Computed values

compound & space group & functional & result \\
\hline
trigonal Cl$_{6}$CsHgTa & P312, trigonal & HSE06 & theoretical band gap 2.20 eV \\
orthorhombic AuO$_{4}$PdRb$_{2}$ & Amm2, orthorhombic & r2SCAN & palladium site moment 0.33 μ_B; gold site moment 0.06 μ_B \\
hexagonal Bi$_{3}$Nd$_{5}$ & P6$_{3}$/mcm, hexagonal & r2SCAN+rVV10 & total magnetization excluding 4f moments 0.00 μB per formula unit \\
orthorhombic HfNiZr$_{2}$ & Cmcm, orthorhombic & r2SCAN & lightness in the CIE L*a*b* color space 81; a* coordinate in CIELAB color space -1; CIE b* 2; CIELAB chroma C* 2 \\
monoclinic CaCl$_{6}$KMn & C2/c, monoclinic & r2SCAN + spin-orbit coupling & MAE per unit volume 0.25 MJ/m³; E$_{MCA}$ 0.40 meV per magnetic atom; magnetic polarization J (spin only) 0.18 T \\
monoclinic Ge$_{2}$RhZr$_{2}$ & C2/m, monoclinic & r2SCAN & volume-normalized absorption cross section of a small nanosphere in water (400–700 nm) 13 μm²/μm³; volume-normalized absorption cross section of a small nanosphere in water (700–1350 nm) 4.8 μm²/μm³ \\
monoclinic Ag$_{2}$O$_{3}$Te & C2/m, monoclinic & r2SCAN & E$_{g}$ (r2SCAN, no SOC) 2.09 eV \\
hexagonal Al$_{6}$FeSi$_{2}$ & P$\bar{6}$2m, hexagonal & r2SCAN & 3d-projected electron count per Fe site in the occupied bands 7.2; Fe 3d-band center vs. E$_{F}$ (occupied states) -1.97 eV; 3p-projected electron count per Al site in the occupied bands 2.0; Al 3p-band center vs. E$_{F}$ (occupied states) -4.75 eV; 3p-projected electron count per Si site in the occupied bands 3.1; Si 3p-band center vs. E$_{F}$ (occupied states) -3.79 eV \\
monoclinic Br$_{5}$MgMnRb & C2/c, monoclinic & r2SCAN+U+rVV10 shifted to the HSE06 gap & refractive index in the long-wavelength limit 1.77; high-frequency dielectric constant 3.13; n at 589 nm 1.81; long-wavelength refractive-index anisotropy 0.030; double refraction for 589 nm light 0.034; constringence 32 \\
C2H9GeNO & Pnma & r2SCAN+rVV10 & band-gap shift per unit pressure -3.3 meV/GPa; theoretical band-gap deformation potential dE_g/d ln V 0.03 eV; theoretical rate of change of the minimum vertical gap with the natural logarithm of volume -0.03 eV; bulk modulus 8.5 GPa \\
tetragonal Bi$_{2}$KMg$_{2}$Rb & P4mm, tetragonal & r2SCAN+rVV10 shifted to the HSE06 gap & refractive index in the long-wavelength limit 2.96; high-frequency dielectric constant 8.77; n at 589 nm 3.57; long-wavelength refractive-index anisotropy 0.129; double refraction for 589 nm light 0.110; photon energy at which the direct absorption coefficient reaches 1 μm⁻¹ 1.09 eV \\
tetragonal BiLaNi$_{2}$Sb & P4/nmm, tetragonal & r2SCAN & DOS at E$_{F}$ with SOC 0.46 per eV per atom \\